An H atom (neighbours Zn at 1.61 Å (which has 3 O), Zn at 1.66 Å (2 O); nearest O at 2.77 and 2.81 Å) at an O vacancy holding one H (charge 0; as H on metal; the missing O was bonded to 1 In and 2 Zn; nearest metals Zn at 1.8 Å, Zn at 1.9 Å, In at 2.7 Å, Zn at 3.2 Å and Zn at 3.7 Å) in amorphous In-Zn oxide (In:Zn = 1:1) was studied in LAK on r2SCAN geometries (remark: not checked against measurements; a learned potential made the glass; this form is never the stable one in HSE06), where its ¹H isotropic hyperfine coupling constant equals 32 MHz, its principal value of A(¹H) with the smallest magnitude equals 30.2 MHz, its middle eigenvalue of the ¹H hyperfine matrix (ordered by magnitude) equals 30.8 MHz and its largest-magnitude eigenvalue of the ¹H hyperfine matrix equals 35.1 MHz.